First-principles data

DFT (r2SCAN) predicts that BaW2O6 in No. 12 has an E_f of -2.55 eV per atom. DFT (r2SCAN) predicts that Y2Al3Si in No. 191 (NM calculation) has an E_f of -0.58 eV per atom. r²SCAN+rVV10 gives BiSb3Se6 in No. 26 an E_f of -0.32 eV per atom. DFT (r2SCAN) gives Sc5SbTe5 in C2/m an E_f of -1.36 eV per atom. DFT (r2SCAN) gives MnPd3Cu4 in Immm an E_f of -0.22 eV per atom. DFT (r2SCAN) gives beta-zinc tetraborate an E_f of -2.42 eV per atom. DFT (r2SCAN) gives Nd3P2Te in P-3m1 an E_f of -1.84 eV per atom. DFT (r2SCAN) predicts that beta-BBO (BBO) has an E_f of -2.89 eV per atom.